Simulation summary

SrI2-type CaCl2 | r²SCAN | incompressibility 37 GPa
triclinic MnGaAlTe3Se (space group P1) | r2SCAN+rVV10 | incompressibility 35 GPa
monoclinic Cr(NH3)4O(OH)·2H2O (space group Cm) | r2SCAN+rVV10 | incompressibility 26 GPa
Ba4SnC3 (space group C2/m) | r²SCAN | incompressibility 33 GPa
cubic FeNi (space group Fd-3m) | PBEsol | incompressibility 208 GPa
LiVTe2 (space group C2/m) | r²SCAN | incompressibility 41 GPa
tetragonal FeCoAl4 (space group I4_1/amd) | r²SCAN | incompressibility 154 GPa
triclinic C4P2F12 (space group P-1) | r2SCAN+rVV10 | incompressibility 12 GPa